First-principles data

| formula | symmetry | method | offset of the lowest direct gap above the band gap computed with DD-r²SCANH [eV] |
|---|---|---|---|
| Zn2InPN4 | Pmn21 | DD-r²SCANH with spin-orbit coupling | 0.01 |
| Li2CuSb | F-43m | DD-r²SCANH with spin-orbit coupling | 0.78 |
| O3-NaScO2 | R-3m | DD-r²SCANH | 0.74 |
| Na₃BeAlSi₂O₈ | P2₁2₁2, #18 | DD-r²SCANH | 0.00 |
| Ba₂Hf₇O₁₆ | R3̄, #148 | DD-r²SCANH with spin-orbit coupling | 0.21 |
| Mg₃CdSe₄ | P4̄3m, #215 | DD-r²SCANH with spin-orbit coupling | 0.00 |
| defect chalcopyrite mercury selenogallate | - | DD-r²SCANH with spin-orbit coupling | 0.00 |
| KSc5Se8 | C2/m | DD-r²SCANH with spin-orbit coupling | 0.18 |
| Y4Zr3O12 | P-1 | DD-r²SCANH with spin-orbit coupling | 0.14 |
| lead niobate | C2/c, #15 | DD-r²SCANH with spin-orbit coupling | 0.02 |
| GeSi₇ | P4̄3m, #215 | DD-r²SCANH with spin-orbit coupling | 0.00 |
| yttrium ultraphosphate | Pnma, #62 | DD-r²SCANH with spin-orbit coupling | 0.00 |